According to r²SCAN, K2Pd3S4 [Fddd, orthorhombic] (evaluated at temperature T = 300 K) has a median velocity of phonons carrying heat along the worst-conducting direction of 1.2 km s⁻¹ and a median τph (heat carriers, lowest-κ direction) of 10 ps.
At the r2SCAN+rVV10 level, 1T-HfTe2 [P-3m1] (at 600 K) shows a median velocity of phonons carrying heat along the worst-conducting direction of 0.98 km s⁻¹ and a median τph (heat carriers, lowest-κ direction) of 43 ps.
At the r2SCAN+rVV10 level, CsGdCdTe3 [Cmcm, orthorhombic] (evaluated at temperature T = 300 K) shows a median velocity of phonons carrying heat along the worst-conducting direction of 0.72 km s⁻¹ and a median τph (heat carriers, lowest-κ direction) of 15 ps.
According to r2SCAN+rVV10, Ba5In4Te4S7 [Imm2, orthorhombic] (evaluated at temperature T = 600 K) has a median group speed of heat-carrying modes in the direction of best heat conduction of 1.2 km s⁻¹ and a τ_median of heat carriers along the axis of largest κ of 4.7 ps.